{"formula": "TaBa2N3", "sg": "Cmcm, orthorhombic", "xc": "DFT (r2SCAN)", "remark": "has imaginary modes", "most negative vibrational frequency of the lattice [cm⁻¹]": -82, "phonon cutoff frequency [cm⁻¹]": 1003, "frequency of the uppermost LO branch as q → 0 [cm⁻¹]": 1003}
{"formula": "Ag5Bi2F12", "sg": "C2/m", "xc": "DFT (r2SCAN)", "remark": "has imaginary modes", "most negative vibrational frequency of the lattice [cm⁻¹]": -53, "phonon cutoff frequency [cm⁻¹]": 444, "frequency of the uppermost LO branch as q → 0 [cm⁻¹]": 444}
{"formula": "CuLaBaTeSe2", "sg": "Cmcm, orthorhombic", "xc": "r²SCAN+rVV10", "remark": "has imaginary modes", "most negative vibrational frequency of the lattice [cm⁻¹]": -23, "phonon cutoff frequency [cm⁻¹]": 194, "frequency of the uppermost LO branch as q → 0 [cm⁻¹]": 194}
{"formula": "manganese tetraboride (MnB4)", "sg": "Immm, orthorhombic", "xc": "DFT (r2SCAN)", "remark": "has imaginary modes", "most negative vibrational frequency of the lattice [cm⁻¹]": -176, "phonon cutoff frequency [cm⁻¹]": 994}